monoclinic CoPtPd2Si4 (Pm) (+1.5% uniaxial strain parallel to [001]) was studied in PBE, where its longest Pd bond length in the first coordination shell equals 2.914 Å and its average strain perpendicular to the loading direction equals -0.521 %.
Within LDA, monoclinic MgPbCl2Br2 (Cm) (remark: doubtful: it includes the strain energy of another functional's geometry) is found to have a formation energy of -1.5 eV atom⁻¹.